Simulation summary

Within rev-vdW-DF2 on r2SCAN+rVV10 geometries, the reaction Si-O + H2O → Si-OH + H-O of one molecule with one Si-O bond in amorphous SiO2 of ordinary density, built by bond switching (at one 1.6 Å bond picked as typical, with the attacked Si bonded to 4 O, and the leaving O to 2 Si at an angle of 156° to the bond) (remark: barely checked against measurements; the glass is a bond-switching model; probably about 0.2 eV too low, to judge by coupled cluster on molecules) is found to have a relative TS energy ΔE_TS (w.r.t. the gas-phase reactant and guest-free glass) of 1.50 eV and a barrier to reaction from the molecule's energetically most favourable state beside the bond of 1.92 eV.